Calculations on tetragonal Sc₂Ni₂In (P4/mbm, #127) with PBEsol yield an ω_log of 16.2 meV and a λ⟨ω²⟩ of 103 meV².